Q: What does DFT-PBEsol give for orthorhombic AuNi₅ (space group Cmmm)?
A: The volume is 11.5 Å³/atom.

Task: estimate the DFT-PBEsol result for rhombohedral W₂Si₃C₅ (space group R3m).
Answer: volume 11.2 Å³/atom